3R-silver aluminium oxide, -0.75% uniaxial strain along [11-20] by r2SCAN meta-GGA -> mean electron mass 0.52 m_e
orthorhombic Lu2SSe2 in Immm, +2% uniaxial strain along [001], other dimensions held by DFT (PBEsol) -> mean electron mass 0.34 m_e